First-principles data

rev-vdW-DF2 gives the band of the O-H stretch of OH bonded to B (one mode per cell) at the reacting site after the step B-O-H* + Hf(NMe2)4 → B-O-Hf(NMe2)3* + HNMe2 (earlier: BCl3 binds at O-H and loses Cl as HCl, then H2O replaces the grafted group's Cl with OH, releasing HCl (twice)) on low-cristobalite SiO₂(101) (single-silanol coverage: 4.9 nm⁻²) (supercell cross-section 1.6 nm²) (remark: the product may have lower forms) an average length of the stretching bonds of 0.973 Å.

RPBE//rev-vdW-DF2 gives the reaction Al(N(CH3)2)(acac)* → Al(N(CH3)2)* + acac* on Al/Cu-terminated θ-CuAl2(101) (acac: acetylacetonate) (remark: this method puts whole depositions too far uphill) a reaction energy E_rxn, non-interacting separate adsorbates of 0.34 eV.

optB88-vdW//rev-vdW-DF2 predicts that PF3 adsorbed on Ni-terminated δ-Ni2Si(100) (axes b < a < c) precovered with 1.9 PF3 per nm² (cell cross-section 1.05 nm^2) (remark: the same calculation in rev-vdW-DF2 missed its lab check on clean surfaces) has an adsorbate binding energy (negative = attractive) of -1.63 eV and a weakening of adsorption relative to the clean surface (positive if weaker) of 0.00 eV.

HSE06 on r2SCAN geometries predicts that an In atom (bonded to 6 O at 2.11 to 2.39 Å) in a-InGaZnO (In:Ga:Zn = 2:3:1) (non-defective cell, melt-quench realization 8) (remark: such values missed their lab check, which had only other elements; a learned potential made the glass; the sign means little, as η is near 1) has a ¹¹⁵In NMR quadrupolar coupling parameter C_Q of -153 MHz.

ωB97X-D3(BJ) predicts that the gas-phase AlHF₂···BH₃ adduct formed prior to ligand exchange to AlH₂F and BH₂F (singlet state) has a B–F distance (bond formed in the reaction) of 3.26 Å and a Mayer bond order of the new B–F bond made by the reaction of 0.00.

PBEsol at r2SCAN's lattice predicts that the Cl–P complex (Cl_C–P_C) in 4H-CSi (4H polytype, charge 0, Cs symmetry, local vibrational mode: the 3rd highest of 3, in a phonon gap) (remark: its lab check passed, but had no case like this) has a harmonic frequency ω of 633 1/cm.

ωB97M-V//ωB97X-D3(BJ) predicts that the gas-phase abstraction Ru(cymene)(tmm) + CH₃ → Ru(cyclo[C(CH(CH₂)(CH₃))CHCHC(CH₃)CHCH])(tmm) + CH₄ (cymene: p-cymene, tmm: trimethylenemethane) has an Eckart tunneling correction factor for the highest transition state at 100 °C of 13, an Eckart tunneling correction factor for the highest transition state at 200 °C of 4.3, an Eckart tunneling correction factor for the highest transition state at 300 °C of 2.6 and an Eckart tunneling correction factor for the highest transition state at 400 °C of 2.

r2SCAN+rVV10 gives the reaction As-As + HCl → As-Cl + H-As of one molecule with one As-As bond in amorphous As2Se3 (at one 2.53 Å bond picked for a low product, with the attacked As bonded to 2 Se and 1 As, and the leaving As to 1 Se and 2 As at angles of 85° and 95° to the bond, before the molecule comes) (remark: a learned potential made the glass) a Bader charge on As at the site of attack of 0.35 e and a QTAIM charge of the leaving As atom of 0.22 e.